{"formula": "Cu2YMg4", "sg": "R-3m", "case": "neutral Y-site vacancy, 28-site supercell", "xc": "r²SCAN", "mean outward shift of the defect site's first shell of neighbours [Å]": -0.330, "largest shift of a host atom [Å]": 1.804}
{"formula": "AlAuS2", "sg": "P4_2/m", "case": "neutral Au-site vacancy, 32-site supercell", "xc": "r²SCAN", "mean outward shift of the defect site's first shell of neighbours [Å]": -0.287, "largest shift of a host atom [Å]": 0.287}
{"formula": "Zn2Cu9Ge", "sg": "P4/mmm", "case": "neutral Cu-site vacancy (site 3 of 4), 48-site supercell", "xc": "r²SCAN", "mean outward shift of the defect site's first shell of neighbours [Å]": -0.025, "largest shift of a host atom [Å]": 0.028}
{"formula": "Co8NbTa2Ti", "sg": "Pmm2", "case": "neutral Co-on-Ta antisite defect (next to 12 Co, 2 Nb and 2 Ta), 24-site supercell", "xc": "r²SCAN", "mean outward shift of the defect site's first shell of neighbours [Å]": -0.045, "largest shift of a host atom [Å]": 0.147}
{"formula": "Ni6Sb", "sg": "P4/mmm", "case": "neutral Sb-on-Ni antisite defect (site 1 of 3), 28-site supercell", "xc": "r²SCAN", "mean outward shift of the defect site's first shell of neighbours [Å]": 0.077, "largest shift of a host atom [Å]": 0.079}
{"formula": "UCu2As2", "sg": "P-3m1", "case": "neutral Cu vacancy, 30-atom cell", "xc": "PBEsol", "mean outward shift of the defect site's first shell of neighbours [Å]": -0.057, "largest shift of a host atom [Å]": 0.065}
{"formula": "Ni2Co5Mn", "sg": "P4/mmm", "case": "neutral Co-site vacancy (next to 8 Co and 4 Ni), 32-site supercell", "xc": "r²SCAN", "mean outward shift of the defect site's first shell of neighbours [Å]": -0.040, "largest shift of a host atom [Å]": 0.059}
{"formula": "Y4TeSe2", "sg": "R-3m", "case": "neutral Se-site vacancy, 28-site supercell", "xc": "r²SCAN", "mean outward shift of the defect site's first shell of neighbours [Å]": -0.126, "largest shift of a host atom [Å]": 0.145}
{"formula": "Sn3Ba2S8", "sg": "C2/m", "case": "neutral Sn-site vacancy (site 2 of 2), 26-site supercell", "xc": "HSE06", "mean outward shift of the defect site's first shell of neighbours [Å]": 0.123, "largest shift of a host atom [Å]": 1.057}
{"formula": "Zn4Cu2Mg", "sg": "I4/mmm", "case": "neutral Zn-site vacancy, 28-site supercell", "xc": "r²SCAN", "mean outward shift of the defect site's first shell of neighbours [Å]": -0.146, "largest shift of a host atom [Å]": 1.674}
{"formula": "Ni7TaAs2", "sg": "I4/mmm", "case": "neutral Ta-on-Ni antisite defect (12-fold site), 50-site supercell", "xc": "r²SCAN", "mean outward shift of the defect site's first shell of neighbours [Å]": 0.089, "largest shift of a host atom [Å]": 0.138}
{"formula": "CrMo3", "sg": "Pm-3n", "case": "neutral Mo-on-Cr antisite defect, 32-site supercell", "xc": "r²SCAN", "mean outward shift of the defect site's first shell of neighbours [Å]": 0.034, "largest shift of a host atom [Å]": 0.035}